DFT results

formula & space group & theory & result \\
\hline
SrGa$_{2}$SiO$_{6}$ & C2/c & HSE06 & calculated direct band gap 5.02 eV; calculated band-gap energy (incl. SOC) 4.83 eV \\
β-Cu$_{5}$O$_{2}$(SeO$_{3}$)$_{2}$Cl$_{2}$ & - & HSE06 & calculated direct band gap 3.31 eV \\
K2As2P & Fmmm & HSE06 & calculated direct band gap 1.00 eV; calculated band-gap energy (incl. SOC) 0.98 eV \\
C$_{9}$H$_{12}$CuN$_{4}$O$_{4}$ & P$\bar{1}$ & HSE06 & calculated direct band gap 3.95 eV \\